hybrid DFT (HSE06) predicts that a (100) thin film of MgPt2In (~8 Å thick ({110} of the parent tetragonal lattice), outermost In replaced by Sn) (remark: doubtful) has a WF of 4.21 eV.
hybrid DFT (HSE06) predicts that the (100) surface plane of Sc5Si2Te2 (Cmce, #64) (thickness t = 14.2 Å) has a WF of 3.65 eV.
DFT (r2SCAN) gives the (110) surface of Ta2Ni3 (P4/nmm) (8.9 Å film) a WF of 4.76 eV.
DFT-PBEsol gives Br substituting for Se (site 1 of 6) in a sheet of WMo4S4Se6 (1 in 12) (remark: doubtful) a WF of 4.20 eV.
hybrid DFT (HSE06) predicts that the (110) surface plane of TiTaNbMo6 (Fmm2, #42) (thickness t = 8.6 Å) has a WF of 4.07 eV.
DFT-PBEsol predicts that the (11-20) surface plane of NiAs-type IrSb (thickness t = 8.0 Å) has a WF of 4.97 eV.
r2SCAN+D3(BJ)-ATM predicts that the (100) surface of CaMg2Cu2 (I4/mmm) (6.2 Å film) has a WF of 3.49 eV.
DFT (r2SCAN) gives the (110) surface of SrGaN (P4/nmm) (10.7 Å film) a WF of 2.91 eV.
vdW-DF2 predicts that the (100) surface plane of BaRuIrGe2 (I-4m2, #119) (thickness t = 17.1 Å) has a WF of 3.53 eV.
DFT-PBEsol gives the (001) surface of Pd7Cu4In (P-1) (19.8 Å film) a WF of 5.05 eV.
DFT (r2SCAN) predicts that the (0001) surface of Ag8Cu (P-31m) (13.9 Å film) has a WF of 4.37 eV.
HSE12s predicts that the (100) surface plane of RbCuFCl2 (I4/mcm, #140) (thickness t = 10.9 Å) has a WF of 6.53 eV.
hybrid DFT (HSE06) predicts that the (11-20) surface plane of ZnSn2Bi (R3m, #160) (thickness t = 6.5 Å) has a WF of 4.28 eV.
hybrid DFT (HSE06) predicts that the (101) surface plane of TaPt (P4/mmm, #123) (thickness t = 13.8 Å) has a WF of 4.90 eV.
DFT (r2SCAN) gives the (110) surface plane of Sc4PdIn3 (P4/mmm, #123) (thickness t = 11.6 Å) a WF of 3.81 eV.
DFT-PBEsol gives the (001) surface of TaNb2W8 (C2/m) (13.7 Å film) a WF of 3.98 eV.
hybrid DFT (HSE06) predicts that the (100) surface plane of YbMn2Ge2 (I4/mmm, #139) (thickness t = 5.8 Å) (remark: doubtful) has a WF of 3.73 eV.
DFT-PBEsol gives the (001) surface of MgCd4O5 (I4/mmm) (11.5 Å film) (remark: doubtful) a WF of 4.69 eV.
hybrid DFT (HSE06) gives the (10-10) surface plane of Au3Bi5Sb (P31m, #157) (thickness t = 11.7 Å) a WF of 4.08 eV.
HISS predicts that the (100) surface plane of SrLa7 (Immm, #71) (thickness t = 9.2 Å) has a WF of 2.81 eV.
DFT (r2SCAN) predicts that the (110) surface plane of La4Ag3Cu (P4/mmm, #123) (thickness t = 5.2 Å) has a WF of 2.78 eV.
DFT-PBEsol predicts that the (0001) surface of MnPt2Ni9 (P-3m1) (18.6 Å film) has a WF of 5.25 eV.
DFT-PBEsol predicts that the (110) surface plane of brannerite (UTi2O6) (thickness t = 10.3 Å) (remark: doubtful) has a WF of 4.00 eV.
DFT-PBEsol predicts that the (101) surface plane of Sc4AgZn (P4/mmm, #123) (thickness t = 9.4 Å) has a WF of 3.13 eV.